DFT results

Compound & Space group & Case & Method & Formation energy from the elements [eV atom⁻¹] \\
\hline
Mo8In15AuO48 & Cm & - & r2SCANh & -1.80 \\
Tl2Nb5Te2 & P4/nmm & - & DFT (PBEsol) & -0.17 \\
OsCo2Ta3N & Fd-3m & nonmagnetic calculation & r2SCAN meta-GGA & -0.54 \\
Pt2Sb3Te & Pc & - & r2SCAN+rVV10 & -0.48 \\
Cs2ZnSnS4 & Fddd & - & r2SCAN+rVV10 & -1.09 \\
LiNaK6Si8 & P2_13 & - & HSE06 hybrid DFT & -0.08 \\
Au2BaO2 & I4_1/amd & - & r2SCAN+rVV10 & -1.28 \\
ordered Hf0.2Ti0.8N & I4/mmm & - & r2SCAN meta-GGA & -1.91 \\
Ga2Ir2Ge & P-3m1 & - & r2SCAN meta-GGA & -0.33 \\
Ta3WNS & P4mm & - & r2SCAN+rVV10 & -0.68 \\
PbTi6C5 & P6_3/mmc & - & r2SCAN meta-GGA & -0.88 \\
In6As2Se5S & P1 & - & r2SCAN+rVV10 & -0.57 \\
Os3Mn2Si & I4/mmm & - & r2SCAN meta-GGA & -0.24 \\
Hf9Si8N16 & C2/m & - & DFT (PBEsol) & -1.35 \\
Lu2BaS4 & Pnma & - & r2SCAN+rVV10 & -2.46 \\
Ni6As7 & P-6m2 & - & r2SCAN meta-GGA & -0.26 \\
ZrHf2CaN4 & R-3m & - & r2SCAN meta-GGA & -1.88 \\
Li4Cu2SbAsS8 & Cm & - & r2SCAN meta-GGA & -0.66 \\
TlCaSn2N2 & P-3m1 & - & r2SCAN+rVV10 & -0.38 \\
NaGeSiN3 & Cc & - & r2SCAN+rVV10 & -0.83 \\
TiZr3Ba4O12 & P4/mmm & - & r2SCAN meta-GGA & -3.54 \\
SnZnLa6N2 & Fm-3m & - & r2SCAN meta-GGA & -0.97 \\
Co3FeMn2Si2 & R3m & - & r2SCAN meta-GGA & -0.36 \\
La7PmBi7O32I & P1 & - & r2SCAN meta-GGA & -2.11 \\
LaLi3As2 & P-3m1 & - & r2SCANh & -1.22 \\
Pb8Tb18WI18 & Cm & no spin & r2SCAN+rVV10 & -1.15 \\
Ti2BO & Cmcm & - & r2SCAN meta-GGA & -1.83 \\
trirutile VTa2O6 & - & - & PBE0 & -2.93 \\
GaTi4Ge & P-6 & - & revTPSS & -0.58 \\
Cu2TbSi2 & I4/mmm & - & r2SCAN meta-GGA & -0.65 \\
InDyTe2 & R-3m & - & r2SCAN+rVV10 & -1.14 \\
PdNi5Ta2 & P4/mmm & - & DFT (PBEsol) & -0.37 \\